Simulation summary

Crystal; Symmetry; Case; Functional; Energy relative to the ordered Cc structure [meV atom⁻¹]
monoclinic HgZnSeTe; C2; P1 chemical order, 67% hetero-pairs; Stillinger-Weber (force field); 2.696
monoclinic MgCd2Te3; Cm; ordered, space group Imm2; PET-OMat-S (machine-learned potential); -0.012